First-principles data

Q: What does HSE06 give for C_O-Li_Ga in beta-Ga₂O₃ (C2/m) (charge +1, spin 1/2, on the Ga site with 6 O at a mean 2.00 Å and the O site with 4 Ga at a mean 2.01 Å, about Cs symmetry, nucleus: O with 1 C at 1.39 Å and 1 Ga at 1.90 Å, 1.39 Å from the atom with the most spin, mean of 2 alike) (remark: this charge is never the stable one)?
A: The isotropic ¹⁷O hyperfine coupling a is -23.4 MHz, the axial ¹⁷O hyperfine coupling b (A∥ = a + 2b) is -16.1 MHz, the quadrupole coupling eQVzz/h of ¹⁷O is -8.72 MHz, the field-gradient asymmetry η is 0.76, the net spin on the atom (in its Voronoi cell) is 0.090 electrons and the net s spin on the atom (in its PAW sphere) is 0.003 electrons.